In₂GeSiO₇ (space group Cm, #8), under uniaxial strain of +1.5% in the [100] direction by PBE+D3(BJ) => average electron effective mass 0.30 m₀
YSc₂Ga₂N₅ (space group Imm2, #44) by r2SCAN meta-GGA => average electron effective mass 0.36 m₀
Na₂YTe₂F (space group Cmmm, #65) by WC => average electron effective mass 0.32 m₀
CdZnTe₂ (space group R3m, #160), (0001) in-plane biaxial strain of -2% by GLLB-SC => average electron effective mass 0.08 m₀